DFT results

## Cs4Mg3H10 [Cmce, no. 64], point defect Mg_i, μi fixed by the host's decomposition phases
r2SCAN with HSE06 band edges results
remark: further charges may be stable
formation energy ΔEf with the Fermi level at the center of the bandgap: 1.46 eV

## ilmenite CoTiO3(10-14) slab, outermost layer O, subsurface 2 O
r2SCAN+U results
outward relaxation of surface O atoms relative to the slab center: -0.06 angstrom

## La3CuO2S3 [Pnma, no. 62], point defect V_Cu, in the growth environment that most promotes this defect
r2SCAN with HSE06 band edges results
remark: further charges may be stable
formation energy ΔEf with the Fermi level at the center of the bandgap: 0.05 eV

## Y3Ge4 [Cmcm, no. 63], neutral point defect V_Ge, Wyckoff position 4a at (0, 0, 0), Ge-rich limit
r2SCAN results
formation enthalpy: 1.12 eV